Computed values

Formula  Space group  System  Functional  Remark  Result
CaNi2P4  Fddd  -  r2SCAN+rVV10  -  D(E) averaged from about 0.4 eV below to about 0.4 eV above E$_{F}$ 0.367 states/eV per atom
Heusler Rh$_{2}$NiSn(1 1 0) surface  -  8.6 Å thin film  PBEsol  -  D(E) averaged from about 0.2 eV below to about 0.2 eV above E$_{F}$ 1.248 states/eV per atom; DOS spin polarization near E$_{F}$ -58.11 %; maximum atom-resolved spin moment 0.723 μB
CaPtSn  P31m  -  r²SCAN  -  D(E) averaged from about 0.4 eV below to about 0.4 eV above E$_{F}$ 0.437 states/eV per atom
Ta$_{3}$W$_{2}$Mo  Pm  neutral tungsten vacancy (8-fold site), 36-atom host supercell  r²SCAN  -  average outward movement of the atoms coordinating the defect site -0.059 Å; maximum change in position of a host atom 0.098 Å
Zr$_{2}$Sn$_{3}$S$_{3}$Se$_{7}$  Cm  -  r²SCAN  doubtful: it includes the strain energy of another functional's geometry  formation energy per atom -0.87 eV atom⁻¹
MoNi$_{2}$Si$_{3}$  Pmc2$_{1}$  iron atom occupying a molybdenum lattice site, site fraction 1/4  PBEsol+SOC  -  D(E) averaged from about 0.4 eV below to about 0.4 eV above E$_{F}$ 0.329 states/eV per atom; net spin magnetisation per cell 1.311 μB; maximum atom-resolved spin moment 1.110 μB; maximum absolute m$_{orb}$ over all atomic sites 0.023 μB
CaMnCl4  P2/m  -  HSE06  doubtful  reciprocal of the direction-averaged inverse hole effective mass 1.601 m₀
CsScS$_{2}$  R-3m  -  r2SCAN+rVV10  -  calculated largest energy gap near the Fermi level 1.934 eV; calculated E$_{gap}$ (HOMO-LUMO) 1.934 eV